Computed values

compound, system, theory, remark, ΔH_298 with respect to the isolated reactants [kJ mol⁻¹]
pre-reaction complex of the gas-phase ligand exchange RuCl2(CO)3 + Zn(C2H5)2 → Ru(C2H5)Cl(CO)3 + Zn(C2H5)Cl, calculated as a singlet, PBE0-D3(BJ)//ωB97X-D3(BJ), not checked against measurements, -54.9
initial complex formed between W(NH2)Cl4 and NH3 in the gas phase before protolytic cleavage to W(NH2)2Cl3 and HCl, spin multiplicity 2, r2SCAN-D4//ωB97X-D3(BJ), not checked against measurements; strong spin-orbit coupling is left out, -99.9
pre-reaction complex of the gas-phase ligand exchange ScBr3 + SiCl(CH3)3 → ScBr2Cl + SiBr(CH3)3, calculated as a singlet, ωB97M-V//ωB97X-D3(BJ), not checked against measurements, -97.5
reactant complex (RC) for the abstraction GaF3(g) + GeH3(g) → GaF2(g) + GeH3F(g), spin multiplicity 2, ωB97M-V//ωB97X-D3(BJ), not checked against measurements, -41.0
an intermediate of the gas-phase ligand exchange HfI4 + Al(C2H5)3 → Hf(C2H5)I3 + Al(C2H5)2I, "singlet, with both the old and the new bonds", r2SCAN-D4//ωB97X-D3(BJ), not checked against measurements, -66.5
initial complex formed between Ta(NH2)3F2 and NH3 in the gas phase before protolytic cleavage to Ta(NH2)4F and HF, calculated as a singlet, PBE0-D3(BJ)//ωB97X-D3(BJ), not checked against measurements, -60.2
the product complex of the gas-phase ligand exchange AlF3 + In(CH3)3 → Al(CH3)F2 + In(CH3)2F, singlet, PW6B95-D3(BJ)//ωB97X-D3(BJ), not checked against measurements, -179.2
gas-phase pre-insertion complex of Al(CH3)2Cl and GeH2 leading to Al(GeH2Cl)(CH3)2, calculated as a singlet, PW6B95-D3(BJ)//ωB97X-D3(BJ), not checked against measurements, -115.8
product complex of the gas-phase ligand exchange Co(tmeda)Cl2 + Al(C2H5)3 → Co(tmeda)(C2H5)Cl + Al(C2H5)2Cl, quartet; tmeda: tetramethylethylenediamine, ωB97M-V//ωB97X-D3(BJ), not checked against measurements, -97.5
the reactant complex of the gas-phase ligand exchange TiH2Cl2 + BH3 → TiH3Cl + BH2Cl, singlet, PBE0-D3(BJ)//ωB97X-D3(BJ), not checked against measurements, -238.7
intermediate of the gas-phase ligand exchange Al(CH3)2Cl + Al(N(CH3)2)3 → Al(N(CH3)2)(CH3)Cl + Al(N(CH3)2)2(CH3), "on the singlet surface, new bonds made with the old ones still present", r2SCAN-D4//ωB97X-D3(BJ), not checked against measurements, -149.9
reactant complex of the gas-phase oxidative addition WCp2 + HF → WHCp2F, triplet state, PW6B95-D3(BJ)//ωB97X-D3(BJ), not checked against measurements; strong spin-orbit coupling is left out, -30.7